Calculated properties

Ba3Si2N4 in Imma / r2SCAN / mean Bader charge (Ba): 1.03 e / mean Bader charge (Si): 3.14 e / mean Bader charge (N): -2.31 e
C40H24CuN6O6 in P-1 / r2SCAN+rVV10 / electrons per atom (filled shells, C 2p): 2.8 / band centre from the valence band top (filled shells, C 2p): -5.14 eV / electrons per atom (filled shells, O 2p): 4.5 / band centre from the valence band top (filled shells, O 2p): -3.11 eV
Cr4NiZnO8 in Cm / r2SCAN+U shifted to the HSE06 gap / refractive index at 589 nm (along b): 2.14 / refractive index at 589 nm (at 14° from a): 2.15 / refractive index at 589 nm (at 21° from c): 2.16
ScTiV2O6 in R3 / r2SCAN+U / volume: 10.7 Å³ per atom